At the DFT (r2SCAN) level, an O atom (bonded to 2 In and 2 Ga; to 1 In and 2 Ga without the defect; 3.84 Å from the defect) at interstitial H (charge -1; as a hydroxyl; nearest metals In at 2.4 Å, In at 2.5 Å, Zn at 2.6 Å, Zn at 2.8 Å and Ga at 3.1 Å) in a-InGaZnO4 (low density, 5.24 g/cc) (remark: not checked against measurements; a learned potential made the glass; metals trap two of the electrons, and in HSE06 such forms are almost never as stable as charge +1; includes a lasting rearrangement of the glass; without the cell's charged background, about 0.2 eV higher per unit of positive charge; with the core hole its sign may differ) shows an initial-state O 1s core-level binding energy shift relative to the O average in the defect-free film of -0.05 eV and a ΔE_B(O 1s, initial state) with respect to the same site in the defect-free cell of 0.04 eV.